Simulation summary

Calculations on BiSn3Te4 [R-3m] with r2SCAN+rVV10 yield a width of the hyperbolic region of 0.00 eV and a mean imaginary part of the interband dielectric function from 800 to 2500 nm of 46.

Calculations on Pd8GaSi2 [C2/m] with r2SCAN yield a width of the hyperbolic region of 0.00 eV and a mean imaginary part of the interband dielectric function from 800 to 2500 nm of 29.

Calculations on PdZn3 [I4/mmm] with r2SCAN yield a width of the hyperbolic region of 0.00 eV and a mean imaginary part of the interband dielectric function from 800 to 2500 nm of 17.

Calculations on UFe3B2 [P6/mmm] with r2SCAN yield a width of the hyperbolic region of 0.00 eV and a mean imaginary part of the interband dielectric function from 800 to 2500 nm of 37.